gallia [#36] by DFT (r2SCAN) → density ρ 4.35 g cm⁻³, cohesive energy of the solid 4.83 eV per atom; vs experimental value: Ga2O3 (C2/m): cohesive energy 4.94 eV per atom (heats of formation); Ga2O3 (hexagonal): density 6440 kg/m³
Ga11 O4 Y2 [#166] by DFT (r2SCAN) → density ρ 5.63 g cm⁻³, cohesive energy of the solid 4.21 eV per atom, Fermi-level density of states 0.203 per eV per atom